Calculations on the N_{Si}-V_{Si} associate in diamond cubic elemental silicon (space group Fd-3m) (charge state 0, Cs symmetry) with RPBE at r²SCAN's lattice yield a N–Si separation averaged over 3 neighbours of the defect's nitrogen atom (64-site supercell, single-k-point sampling) of 1.850 Å.